First-principles data

According to r²SCAN, Ho2AlSn2 (space group P4/mbm) (remark: 4f moments left out) has a net moment of 0.00 μB per atom. At the r²SCAN level, FeCoSi4 (space group P4/mmm) shows a net moment of 0.07 μB per atom. At the r²SCAN level, tetragonal NaScF4 (sodium scandium tetrafluoride) (space group I4/mcm, no. 140) shows a net moment of 0.00 μB per atom. According to r²SCAN+U, FeRhO3 (space group R-3) has a net moment of 0.00 μB per atom. At the PBEsol level, cubic PdSnPo (space group P2_13, no. 198) shows a net moment of 0.00 μB per atom. At the r²SCAN level, monoclinic NaZnZr2F11 (space group C2/m, no. 12) shows a net moment of 0.00 μB per atom. According to vdW-DF3-opt2, rhombohedral Li3Ag3H2 (space group R-3m, no. 166) has a net moment of 0.00 μB per atom. At the r²SCAN level, cubic LiBiSe2 (space group Fd-3m, no. 227) shows a net moment of 0.00 μB per atom. At the vdW-DF-cx level, Nb2S2BrCl (space group P3m1) shows a net moment of 0.00 μB per atom. According to PBEsol, tetragonal Li5Pt3Sb3 (space group I-4m2, no. 119) has a net moment of 0.00 μB per atom. At the r²SCAN+rVV10 level, monoclinic K2HgTe2 (space group C2/m, no. 12) shows a net moment of 0.00 μB per atom. At the LDA level, triclinic AgBrCl (space group P-1, no. 2) shows a net moment of 0.00 μB per atom. At the r²SCAN level, tetragonal URh2Pd (space group P4/mmm, no. 123) shows a net moment of 0.17 μB per atom. According to r²SCAN, hexagonal LuMgAl (space group P-62m, no. 189) has a net moment of 0.00 μB per atom. According to r²SCAN+U, monoclinic Li3CoMnO5 (space group C2/m, no. 12) (remark: the magnetic order is undecided) has a net moment of 0.00 μB per atom. At the PBEsol level, orthorhombic YIrC2 (space group Amm2, no. 38) shows a net moment of 0.00 μB per atom. At the r²SCAN level, AuGe2Te3 (space group P-3m1) shows a net moment of 0.00 μB per atom. At the r²SCAN level, tetragonal CaSnP2 (space group I-42d, no. 122) shows a net moment of 0.00 μB per atom. At the HSE06+D3 level, monoclinic PdSeO3 (palladium selenite) (space group P2_1/m, no. 11) shows a net moment of 0.00 μB per atom. At the r²SCAN+rVV10 level, LuYRh4 (space group F-43m) shows a net moment of 0.00 μB per atom. At the r²SCAN level, orthorhombic Li2MgPdO3 (space group Pmmn, no. 59) shows a net moment of 0.00 μB per atom. According to r²SCAN, tetragonal NiAlSi (space group P4/nmm, no. 129) has a net moment of 0.00 μB per atom. According to r²SCAN+rVV10, tetragonal Ba2SrHg2 (space group P4/mbm, no. 127) has a net moment of 0.15 μB per atom. At the r²SCAN level, orthorhombic PbHf2O5 (space group Amm2, no. 38) shows a net moment of 0.00 μB per atom. According to rev-vdW-DF2, rhombohedral La2PtI2 (space group R-3m, no. 166) has a net moment of 0.00 μB per atom. At the r²SCAN level, orthorhombic BaTeF6 (space group Fdd2, no. 43) shows a net moment of 0.00 μB per atom. According to r²SCAN, Ac2Pd5Ag (space group I4/mmm) has a net moment of 0.00 μB per atom. According to r²SCAN, monoclinic NaGaTeSe (space group Cc, no. 9) has a net moment of 0.00 μB per atom. At the PBEsol level, tetragonal LiCu2Si2 (space group I4/mmm, no. 139) shows a net moment of 0.00 μB per atom. At the vdW-DF3-opt2 level, TiS2 (space group R-3m) shows a net moment of 0.00 μB per atom. At the r²SCAN+rVV10 level, rhombohedral Zr2AsS (space group R-3m, no. 166) shows a net moment of 0.00 μB per atom. According to r²SCAN, YRuPO (space group P4/nmm) has a net moment of 0.00 μB per atom.